First-principles data

Crystal  Symmetry  Case  Functional  Remark  Calculated largest E<sub>g</sub> near the Fermi energy [eV]  Calculated highest occupied to lowest unoccupied eigenvalue gap [eV]
trigonal CdS<sub>8</sub>Zn<sub>7</sub>  P3m1  Ag substituting for Cd, site fraction 1/4  DFT (PBE)  doubtful: the moment doesn't fit the electron count, so bands are partly filled on this k-mesh  1.373  0.000
monoclinic Ge<sub>2</sub>N<sub>4</sub>Si  P2<sub>1</sub>/m  -  PBE0  -  5.239  5.239
tetragonal CuO<sub>6</sub>Pb<sub>2</sub>Te  I4/m  P substituting for O (1-fold site), site fraction 1/30  r2SCAN meta-GGA  -  0.372  0.045
monoclinic NbO<sub>5</sub>Ta  Pm  N substituting for O (next to 2 Ta), site fraction 1/20  DFT (PBE)  -  0.794  0.734